1. Ta-terminated Ta2N(0001) covered by Ba(110): r2SCAN+rVV10 work of separation 2.08 J m⁻², work of adhesion Wad (at most 2γ_metal) 0.798 J m⁻², equilibrium wetting angle θeq 0 degrees, equilibrium interfacial distance d0 2.89 Å
2. CoSi2(111)/Nb2O5(100): r2SCAN+rVV10 (remark: this method failed a lab check: work of separation) work of separation 0.936 J m⁻²